Within PBE0-D3(BJ)/SMD//B3LYP-D4, the oxidation of the Ge–Si bond in GeH(SiH3)(OH)-SiH3 (a cluster model of SiGe) by aqueous H2O2 in the presence of HCl (3 extra waters included explicitly, relative to the preassociated etchant at 1 M, multistep oxidation path) (remark: this method missed its lab check; the change with temperature is unreliable; ωB97M-V's barriers for Ge and SiGe are far above those from measured etch rates) is found to have a log10 of the Eyring rate constant per bond (s⁻¹) at 80 °C and 1 M preassociated etchant of -1.9.
Within ωB97M-V/C-PCM//B3LYP-D4, the cleavage of the Si–H bond in the SiH(SiH3)2–H cluster model of silicon by F⁻ in aqueous solution (no extra explicit waters, [etchant] = 1 mol/L, by an associative mechanism) (remark: this method missed its lab check; the change with temperature is unreliable; rough, as its top isn't a saddle; with so few waters the barrier may be far off) is found to have a log10 k (Eyring, per bond, k in s⁻¹, 80 °C, 1 M etchant) of -0.3.
Within r²SCAN-D4/SMD//B3LYP-D4, Si-H bond oxidation of Si(OH)3-H by H2O2/NH3 in water (3 extra waters included explicitly, relative to the preassociated etchant at 1 M, multistep oxidation path) (remark: this method missed its lab check; the change with temperature is unreliable) is found to have a log10 of the Eyring rate constant per bond (s⁻¹) at 80 °C and 1 M preassociated etchant of 5.4.
Within LC-ωPBE-D3(BJ)/SMD//B3LYP-D4, the oxidative attack of aqueous H2O2, accompanied by the F⁻ ion, on the Ge–Si bond of the SiGe model cluster Ge(SiH3)2(OH)-SiH3 (3 extra waters included explicitly, relative to the preassociated etchant at 1 M, multistep oxidation path) (remark: this method missed its lab check; the change with temperature is unreliable; ωB97M-V's barriers for Ge and SiGe are far above those from measured etch rates) is found to have a log10 of the Eyring rate constant per bond (s⁻¹) at 80 °C and 1 M preassociated etchant of -3.4.